DFT results

Formula, Symmetry, Method, Remark, Maximum magnetic moment on an individual atom [μ_B], Volume magnetization μ0M [T], Absolute spin polarisation at the Fermi level [%]
HfCuF2, P-4, r2SCAN meta-GGA, the magnetic order is undecided, 0.26, 0.04, 13